Simulation summary

Formula, System, Method, Remark, q_Bader(attacked Nb) [e], net Bader charge on the departing O [e]
Nb2O5 glass, "reaction Nb-O + CH3OH → Nb-OCH3 + H-O of one molecule with one Nb-O bond, at one 2.15 Å bond picked as typical, with the attacked Nb bonded to 6 O, and the leaving O to 3 Nb at angles of 118° and 131° to the bond, before the molecule comes", r2SCAN+rVV10, a learned potential made the glass, 2.88, -1.20